Simulation summary

Crystal  System  Functional  Result
gas-phase reaction CoCp2 + Si(NH2)4 → Co(NHSi(NH2)3)Cp + CpH  second reactant: a molecular model of an amino group; surface modeled: silicon nitride  ωB97X-D3(BJ)  length of the newly formed H–C bond in the second product 1.11 Å; Mayer bond index for the H-C bond formed in the second product 0.92
reactant complex of the gas-phase protolysis Si(CH3)3(N(CH3)2) + HCOOH → Si(CH3)2(N(CH3)2)(OCHO) + CH4  singlet state  ωB97X-D3(BJ)  H–C distance (bond formed in the reaction) 3.21 Å; Mayer bond order for the hydrogen–carbon bond established in the course of the reaction 0.00